Crystal, Symmetry, System, Method, Remark, Electron effective mass [mₑ]
TiGe2O6, C2/c, -, vdW-DF-C09, -, 1.41
In9Ga3Se9TeS2, P31m, -, PBE+D3(BJ), -, 0.08
AgP2SbSe6, C2, "sheet, 1 layer", PBE+D3(BJ), doubtful, 0.47
Cd3ZnTeSSe2, Cm, -, GLLB-SC, -, 0.12
Zn3TeO2, Cmc21, -, GGA-PBE, -, 0.10
Y4Ga3AlN8, Pm, -, LAK, -, 0.29
PtS2, P-3m1, "nanosheet, layer count 1", rev-vdW-DF2, -, 0.38
AgBP2S6, C2, -, r²SCAN+rVV10, -, 0.80
MgCdHgTe3, Imm2, -, r²SCAN, -, 0.10
Sc3GaN4, C2/m, -, LDA, -, 0.32
In2Ga2P2SbAs, Pm, -, r²SCAN, -, 0.06
Sc2GaAlN4, P4/mmm, -, GGA-PBEsol, -, 0.29
SrGeMoO6, P312, -, GGA-PBE, -, 0.81
Cd6SeSTe4, Cm, -, LDA, -, 0.05
ZrSSe, P3m1, "nanosheet, 3-layer slab", r²SCAN, -, 0.49
SnSi2GeO8, C2, -, GGA-PBEsol, -, 0.60
AlScO3, R32, -, SCAN, -, 1.93
Zn2Sn2AsP3, C2, -, r²SCAN, -, 0.08
TiS3, -, sheet, r²SCAN, -, 0.63
Bi2Sb2S3Te3, C2/m, "nanosheet, layer count 1", PBE+D3(BJ), -, 0.13
SnSi4C5, Imm2, -, revPBE, -, 0.29
Bi4Sb4Se6TeS5, Pm, -, PBE+D3(BJ), -, 0.25
Cs3SnPb2Br9, P-3m1, -, GGA-PBEsol, -, 0.16
GaAl2SbAs2, F222, -, LDA, -, 0.05